First-principles data

Calculations on a substitutional Mg impurity at the Zr site in zirconium monosulfide [P4/nmm] (25% Mg doping) with GFN1-xTB (tight binding) (remark: doubtful: it relaxed to a cell whose proportions differ from the given one's by over 8%) yield a density of states within about 0.4 eV of the Fermi level of 2.952 states/eV per atom. With DFT-LDA, we obtain for a substitutional Te impurity at the Mo site in vanadyl molybdate [P4/n] (substitution level 1/4) a density of states within about 0.4 eV of the Fermi level of 0.241 states/eV per atom, a net spin moment of the cell of 0.001 μB and a largest spin moment on one atom of 0.000 μB.